rev-vdW-DF2 predicts that a 6-atom Sn cluster on α-cristobalite SiO2(101) with 4.9 F per nm² (unreacted with the surface) (remark: the same calculation in r2SCAN+rVV10 missed its lab check; the flat form isn't level) has an energy of the heaped or upright form less the flat-lying form of -1.44 eV.
CCSD(T)//ωB97X-D3(BJ) predicts that the gas-phase dissociative ionization e⁻ + GaMe(SiMe3) → GaMe + SiMe3⁺ + 2 e⁻ (remark: not checked against measurements) has a 0 K thermochemical limit for the reaction of 7.47 eV.
DFT-r2SCAN gives a Zn atom (bonded to 4 O; 2.47 Å from the defect) at interstitial H (charge +1; as a hydroxyl; nearest metals Zn at 2.4 Å, Zn at 2.5 Å, In at 2.7 Å, Ga at 3.5 Å and In at 3.6 Å) in low-density non-crystalline InGaZnO4 (mass density 5.24 g/cm³) (remark: such values missed their lab check; a learned potential made the glass) a zinc-67 quadrupolar coupling C_Q of 19.8 MHz and an asymmetry parameter η of the electric field gradient tensor of 0.56.
ωB97M-V//r2SCAN+rVV10 predicts that the reaction O-H* + HfCl4 → O-HfCl3* + HCl at a full inhibitor layer of CF3COOH (bound by CF3COOH + OH* → C2O2F3* + H2O; 4.2 per nm²), less one molecule per cell, on amorphous HfO2 with 6.7 OH per nm² (1.19 nm² cell) (remark: not checked against measurements; one patch of a glass that a learned potential made) has a ΔE_rxn (separated reactants → separated products) of 0.27 eV.
RPBE//rev-vdW-DF2 predicts that H adatom on the Ru(0001) surface with an initial CO areal density of 7.5 nm⁻² (1.59 nm² cell) (remark: the same calculation in rev-vdW-DF2 missed its lab check on clean surfaces; the clean surface's cell may differ in width) has an adsorption energy relative to that on the clean surface (positive = destabilized) of 0.19 eV.
CCSD(T)//ωB97X-D3(BJ) gives dissociative ionization of gaseous RuCl2(NH2) into RuCl(NH2) + Cl⁺ + 2 e⁻ by electron impact (remark: not checked against measurements) a 0 K thermochemical limit for the reaction of 15.96 eV.
LDA on PBEsol geometries predicts that Zr2Si (amorphous) (melt-quenched) (remark: a learned potential made the glass) has a total DOS per atom at the Fermi energy of 0.82 states/(eV atom) and an energy above the I4/mcm crystal of 0.281 eV/atom.
ωB97M(2)//PBE0-D3(BJ) predicts that the gas-phase reaction Al(CH2CHCH2)I2 → AlHI2 + CH2CCH2 (remark: not checked against measurements) has a reaction enthalpy at 298 K of 172.3 kJ/mol.
r2SCAN+rVV10 predicts that the reaction Si-H* + SiMe3(NMe2) → Si-SiMe3* + HNMe2 (ligand exchange on a hydrogen-ended surface) on 4H-SiC(0001), with one H on each top Si atom (0.98 nm² cell) (remark: not checked against measurements; on the hexagonally stacked one of this polytype's two terraces) has a reactant adsorption energy (negative if bound) of -0.41 eV, a ΔE_rxn from the separated reactants to the separated products of 0.83 eV, an E(adsorbed products) − E(separated reactants), before desorption of 0.53 eV and a desorption energy of the gas-phase product of 0.30 eV.
harmonic transition-state theory on rev-vdW-DF2 predicts that Al(N(CH3)2)3* + TaF5* → Al(N(CH3)2)3F* + TaF4* on the Al-terminated Al3Ta(110) surface (remark: this method missed its lab check on barriers; the barrier may be too low, as DFT didn't follow the whole path) has a base-10 logarithm of the per-site forward rate constant in s⁻¹ at 200 °C and unit coverages of 4.8, a base-10 logarithm of the per-site forward rate constant in s⁻¹ at 300 °C and unit coverages of 6.3, a base-10 logarithm of the per-site forward rate constant in s⁻¹ at 400 °C and unit coverages of 7.3 and a log10 of the backward rate constant in site⁻¹ s⁻¹ at 300 °C and unit coverages of 6.5.
r2SCAN+rVV10 predicts that a coherent epitaxial Au film on Pd(111) (1 monolayer) (remark: the program warned about an electronic state; the slab's magnetism may be an artefact) has a workfunction of 5.29 eV, a d_min(first layer–Pd_sub) of 2.87 Å, a first-layer Bader charge per atom of -0.04 e, a magnitude of the Hirshfeld spin population N↑ − N↓ per atom in the top layer of 0.00 μ_B and a d-band center of the top layer relative to the Fermi level of -3.74 eV.
scalar-relativistic LDA gives a pair of neutral O and Ni atoms in vacuum (lowest electronic state found, head-on collision, by centre-of-mass energy) (remark: not checked against measurements) a closest-approach distance at 1 eV of 1.191 Å, a closest-approach distance at 3 eV of 1.157 Å, a closest-approach distance at 10 eV of 1.071 Å, a closest-approach distance at 30 eV of 0.933 Å, a closest-approach distance at 100 eV of 0.730 Å and a closest-approach distance at 300 eV of 0.551 Å.
B2GP-PLYP-D3(BJ)//ωB97X-D3(BJ) predicts that the dissociative attachment process e + CF3OH → F + CF2OH⁻ in the gas phase (parent molecule: trifluoromethanol) (remark: not checked against measurements) has a 0 K thermochemical limit for the reaction of 4.09 eV.
r2SCAN+rVV10 gives Mg-doped polar orthorhombic Hf0.5Zr0.5O2 (Pca2₁) with Mg on 3.12% of cation sites and charge-compensating vacancies on 1.56% of O sites ((111) film at +2% biaxial strain, one quasi-random Zr16Hf15MgO63 cell) a mass per unit volume of 7.825 g/cm³ and an effective polar phonon wavenumber of 282 cm^-1.
ωB97M-V/SMD//B3LYP-D4 gives the second intermediate in the aqueous cleavage of the Si-Si bond of Si(SiH3)2(OH)-SiH3 (a cluster model of silicon) by water (helped by NH3) (3 further explicit waters, etchant at 1 mol/L, associative path; at this point: with the bond broken and a new group on the center) an IAO charge on the central Si atom of 1.02 e and an IAO charge on the leaving Si of -0.24 e.
DFT (LDA) gives wurtzite-type AlN with boron substituted on 6.25% of the cation sites (stress-free, one quasi-random Al45B3N48 cell, uniform polarization reversal through the layered hexagonal structure) a Ps along c (ΔP/2) of 139.3 μC/cm².
r2SCAN+rVV10//rev-vdW-DF2 gives the reaction H2O* → OH* + H* on Mo(110) precovered with 6.2 Br per nm² (1.12 nm² cell) (remark: the same calculation in rev-vdW-DF2 missed its lab check on clean surfaces' barriers; any barrier to entering the layer is left out) a transition-state energy relative to the gas-phase reactant of -0.17 eV.
DFT-r2SCAN predicts that interfacial O in the Ir(111)/Si3N4(0001) coincidence interface (beta polymorph of Si3N4) (one solute atom per 1.60 nm², matched at 25:3 surface cells, rotated by 30°, Si3N4 strained by 3.2% and 3.2%) (remark: this method missed its lab check; an idealized interface, with no sites tried inside the Si3N4; includes a transfer of charge that parted faces wouldn't have) has a Rice-Wang change in work of separation per solute atom, solute on the Si3N4 fracture surface (negative if embrittling) of 1.15 eV and a ΔW_sep/A, solute on the Si3N4 fracture surface of 0.12 J/m^2.
DFT-PBEsol predicts that monoclinic (P21/c) ZrO2 with Y on 6.25% of the cation sites and compensating vacancies on 1.56% of the O sites (clamped to the polar phase's (001) plane at 0% biaxial strain, in its own lowest orientation, one quasi-random Zr30Y2O63 cell) (remark: not checked against measurements) has a mean strain-clamped static permittivity, electronic plus ionic of 20.1, a static permittivity normal to the film at fixed strain, with its long axis along the film's normal and its twofold axis in the film's plane of 17.1, an ε∞ (mean) of 5.22, a minimum principal value of the static relative permittivity tensor at fixed strain of 16.8, an intermediate principal static κ at fixed strain of 21.3 and a highest principal static relative permittivity at constant strain of 22.2.
RPBE//rev-vdW-DF2 gives the Rh(CH2CHCHCH) adsorbate on Rh(111) (remark: the same calculation in rev-vdW-DF2 missed its lab check) a formation energy with Rh(s), CH4(g) and H2(g) as reference states of 5.64 eV.
transition-state theory on HSE06-D3(BJ)//r2SCAN+rVV10 gives the reaction CH3O3S* + H2 → MeSO3H + H* at a full inhibitor layer of methanesulfonic acid (bound by MeSO3H + NH2* → CH3SO3* + NH3; 3.4 per nm²) on amorphous Si3N4 with surface densities of 4.3 NH2 and 4.3 NH per nm² (1.16 nm² cell, gas at 10 Pa) (remark: r2SCAN+rVV10 missed its lab check on layers' densities and losses; its edge-sharing tetrahedra may be unusually reactive; one patch of a glass that a learned potential made; the loss may only thin the layer; the slab has a lower form) a log10 of the net turnover frequency in s⁻¹ at 150 °C, neglecting competing reactions of -22.6, a log10 of the net turnover frequency in s⁻¹ at 250 °C, neglecting competing reactions of -17.9, a log10 of the net turnover frequency in s⁻¹ at 350 °C, neglecting competing reactions of -14.7 and a log10 of the net turnover frequency in s⁻¹ at 450 °C, neglecting competing reactions of -12.4.
DFT-r2SCAN predicts that the Si-N pair (Si on Cu's site and interstitial N) in Cu (space group Fm-3m) (108-site supercell) (remark: not checked against measurements; only an order of magnitude, with no vibrational entropy) has a log₁₀ K_pair at 100 °C (dilute-limit equilibrium ratio of pair concentration to the product of isolated-solute concentrations, all per host atom) of 6.5 and a log₁₀ K_pair at 400 °C (dilute-limit equilibrium ratio of pair concentration to the product of isolated-solute concentrations, all per host atom) of 3.9.
LAK + Boltzmann transport with a constant mean free path gives rhombohedral Cs4Au7Sn2 (space group R-3m) (r2SCAN structure) (remark: not checked against measurements) a transverse orbital magnetoresistance Δρ/ρ at Bλ = 100 T nm (averaged over three axes) of 1.4 %, a transverse orbital magnetoresistance Δρ/ρ at Bλ = 1000 T nm (averaged over three axes) of 37 %, an orbital magnetoresistance with field parallel to current (average of three axes, B times mean free path = 100 T nm) of 1.1 % and an orbital magnetoresistance with field parallel to current (average of three axes, B times mean free path = 1000 T nm) of 32 %.
PBEsol + transition-state theory with r2SCAN vibrations gives the Al vacancy on Al/Au-terminated fluorite AuAl2(110) (ideal cut) (remark: the same calculation in r2SCAN missed its lab check on pure metals' adatoms; this ideal face wouldn't be stable in equilibrium) a lg D_defect (D in cm²/s, 300 °C, ⊥ [-110]) of -6.3, a log10 of the surface-layer thickness–diffusivity product for mass transport (δD, cm^3 s^-1), 100 °C, across [-110], at exact stoichiometry of -27.2, a log10 of the surface-layer thickness–diffusivity product for mass transport (δD, cm^3 s^-1), 300 °C, across [-110], at exact stoichiometry of -21.3 and a log10 of the surface-layer thickness–diffusivity product for mass transport (δD, cm^3 s^-1), 400 °C, across [-110], at exact stoichiometry of -19.6.
r2SCAN+rVV10 predicts that an O vacancy near the a-Al2O3/c-In2O3(001) (bixbyite) interface (0.0 Å into the amorphous Al2O3 from interface 2, total charge 0, reaction: the O vacancy + H2 → 2 H on its cations) (remark: one path at one site in one model; not checked against measurements) has an ETS − EIS of 0.30 eV, a reverse activation energy of 0.67 eV and an energy of reaction (final minus initial state) of -0.37 eV.
r2SCAN+rVV10 gives the etch step SF6(g) → F (on 1 Al) + SF5 (on 2 Ru), where the SF5 is held only through its F, with no bond from its S to the surface (SF6 breaking its S-F bond) on bare (110) facet of RuAl (1.00 nm² cell) (remark: r2SCAN+rVV10's magnetism here may be an artefact) a qTS(S) of the reacting atom (Bader) of 3.38 e and a qTS(F) of the reacting atom (Bader) of -0.65 e.
scalar-relativistic r2SCAN gives a pair of neutral Li and S atoms in vacuum (lowest electronic state found, the interaction energy over the bare nuclei's repulsion) (remark: not checked against measurements) a screening function at an interatomic distance of 0.6 Å of 0.0800, a screening function at an interatomic distance of 0.7 Å of 0.0567, a screening function at an interatomic distance of 0.8 Å of 0.0419, a screening function at an interatomic distance of 0.9 Å of 0.0321, a screening function at an interatomic distance of 1 Å of 0.0247 and a screening function at an interatomic distance of 1.1 Å of 0.0181.
DFT-r2SCAN predicts that Ir at an interstitial site (Ir_i) in alpha-aluminium oxide (net spin 0 μB at charge +3 and 1 μB at charge +2, in a metastable form at charge +3) (remark: the same atoms are lower as another defect; the carrier changes its orbital on the way; from an extrapolated curve; such barriers missed their lab check, and real ones can be far lower) has a classical e⁻ capture barrier (CCD curve crossing, q_initial = +3) of 0.59 eV.
PBEsol on r2SCAN geometries predicts that Cu on Nb's site in NbB2 (space group P6/mmm) (remark: not checked against measurements) has an E_sol(Cu), μ_Cu = E_bulk(Cu), μ_Nb = E_bulk(Nb) of 2.89 eV.
DFT-r2SCAN predicts that Mg at an interstitial site (Mg_i) in cubic diamond (carbon) has a dNN(Mg–C) at q = +1 of 1.72 Å and a dNN(Mg–C) at q = 0 of 1.71 Å.
r2SCAN + T-matrix and Boltzmann transport gives substitutional Mg on the Ga site (Mg_Ga) in zinc-blende gallium(III) arsenide (charge -1, no free-carrier scattering, 1e20 defects/cm³) (remark: this method missed its lab check on dopants that give free carriers; the defect's scattering is probably a little low) a lattice contribution to the thermal conductivity at 200 K of 45.4 W/mK, a lattice contribution to the thermal conductivity at 400 K of 24.1 W/mK and a lattice contribution to the thermal conductivity at 600 K of 16.1 W/mK.
DFT-r2SCAN gives P on Ge's site in diamond-cubic Ge (space group Fd-3m) a QTAIM charge of the P atom with the defect in the +1 charge state of -0.61 e.